r2SCAN meta-GGA gives Nb2ZnIn [P4/mmm] a shortest Nb–Nb distance of 2.83 angstrom and a minimum Zn–In interatomic distance of 2.83 angstrom.
r2SCAN meta-GGA predicts that As2 N2 Np1 Pu2 [C2/m] has a minimum Np–N interatomic distance of 2.01 angstrom, a minimum Pu–N interatomic distance of 2.37 angstrom and a minimum Np–As interatomic distance of 2.86 angstrom.
r2SCAN meta-GGA predicts that Lu1 O3 Rb1 Zn1 [Cmcm] has a minimum Zn–O interatomic distance of 1.89 angstrom, a minimum Lu–O interatomic distance of 2.25 angstrom and a minimum Rb–O interatomic distance of 2.96 angstrom.
r2SCAN+U predicts that SrYFe2O6 [Pmn21] has a minimum Fe–O interatomic distance of 1.94 angstrom, a minimum Y–O interatomic distance of 2.29 angstrom and a minimum Sr–O interatomic distance of 2.46 angstrom.
r2SCAN meta-GGA predicts that Cd5 Li2 O5 [C2/m] has a minimum Li–O interatomic distance of 2.03 angstrom and a minimum Cd–O interatomic distance of 2.24 angstrom.
r2SCAN meta-GGA predicts that Mg2 Sr1 Zn6 [Immm] has a shortest Zn–Zn distance of 2.43 angstrom, a minimum Mg–Zn interatomic distance of 2.74 angstrom and a minimum Sr–Zn interatomic distance of 3.14 angstrom.
r2SCAN meta-GGA gives Ce3 Pb4 Sn3 [Cmmm] a shortest Sn–Sn distance of 3.06 angstrom, a minimum Ce–Sn interatomic distance of 3.32 angstrom, a shortest Pb–Pb distance of 3.32 angstrom and a minimum Ce–Pb interatomic distance of 3.36 angstrom.
r2SCAN meta-GGA predicts that WAlB [Cmcm] has a shortest B–B distance of 1.83 angstrom, a minimum Al–B interatomic distance of 2.30 angstrom and a minimum W–B interatomic distance of 2.36 angstrom.
r2SCAN+rVV10 predicts that Tl3LaNp2Te6 [C2/m] has a minimum Np–Te interatomic distance of 3.16 angstrom, a minimum La–Te interatomic distance of 3.21 angstrom and a minimum Tl–Te interatomic distance of 3.43 angstrom.
r2SCAN meta-GGA predicts that Al2 Pd3 [P6_3/mmc] has a minimum Pd–Al interatomic distance of 2.52 angstrom.
r2SCAN meta-GGA predicts that Sc3AuAl2 [P4/mmm] has a minimum Sc–Al interatomic distance of 2.92 angstrom and a minimum Sc–Au interatomic distance of 2.92 angstrom.
r2SCAN+rVV10 gives C4H5LiO6 [P2_1] a minimum H–O interatomic distance of 0.98 angstrom, a minimum H–C interatomic distance of 1.09 angstrom, a minimum C–O interatomic distance of 1.22 angstrom and a minimum Li–O interatomic distance of 1.91 angstrom.
r2SCAN+rVV10 predicts that Br4 I2 K2 Ti1 [C2/m] has a minimum Ti–Br interatomic distance of 2.50 angstrom, a minimum Ti–I interatomic distance of 2.78 angstrom and a minimum K–Br interatomic distance of 3.40 angstrom.
r2SCAN meta-GGA predicts that krauskopfite (BaSi2O4(OH)2·2H2O) has a minimum H–O interatomic distance of 0.97 angstrom, a minimum Si–O interatomic distance of 1.58 angstrom and a minimum Ba–O interatomic distance of 2.74 angstrom.
r2SCAN meta-GGA gives TaMnCoIr [Pmmm] a minimum Mn–Co interatomic distance of 2.65 angstrom and a minimum Ta–Ir interatomic distance of 2.65 angstrom.
r2SCAN meta-GGA predicts that Al1 F8 Mg2 Na1 [Cmmm] has a minimum Al–F interatomic distance of 1.79 angstrom, a minimum Mg–F interatomic distance of 1.96 angstrom and a minimum Na–F interatomic distance of 2.10 angstrom.
r2SCAN meta-GGA gives Hf1 Pt12 Sn3 [P4/mmm] a minimum Hf–Pt interatomic distance of 2.81 angstrom, a shortest Pt–Pt distance of 2.81 angstrom and a minimum Pt–Sn interatomic distance of 2.84 angstrom.
r2SCAN meta-GGA predicts that Au3 K1 Sn3 [Pmmn] has a minimum Au–Sn interatomic distance of 2.77 angstrom and a minimum K–Au interatomic distance of 3.44 angstrom.
r2SCAN meta-GGA predicts that O8 Pu1 Rb3 Y3 [R-3m] has a minimum Pu–O interatomic distance of 2.24 angstrom, a minimum Y–O interatomic distance of 2.30 angstrom and a minimum Rb–O interatomic distance of 2.96 angstrom.
r2SCAN+rVV10 predicts that C9H11CdCl2NO6 [P-1] has a minimum H–O interatomic distance of 0.98 angstrom, a minimum H–C interatomic distance of 1.08 angstrom, a minimum C–O interatomic distance of 1.22 angstrom, a minimum N–C interatomic distance of 1.33 angstrom, a minimum H–Cl interatomic distance of 2.13 angstrom and a minimum N–Cd interatomic distance of 2.30 angstrom.
r2SCAN meta-GGA predicts that FePd8Ag2 [C2/m] has a minimum Fe–Pd interatomic distance of 2.69 angstrom, a shortest Pd–Pd distance of 2.69 angstrom and a minimum Pd–Ag interatomic distance of 2.79 angstrom.
r2SCAN meta-GGA gives RhSnF6 [P-1] a minimum Sn–F interatomic distance of 1.94 angstrom and a minimum Rh–F interatomic distance of 2.05 angstrom.
r2SCAN meta-GGA gives Au2 Ni1 Zn2 [C2/m] a minimum Ni–Zn interatomic distance of 2.61 angstrom and a minimum Au–Zn interatomic distance of 2.62 angstrom.
r2SCAN meta-GGA predicts that Ba2 Rh3 Sn5 [Ibam] has a minimum Rh–Sn interatomic distance of 2.70 angstrom and a minimum Ba–Sn interatomic distance of 3.35 angstrom.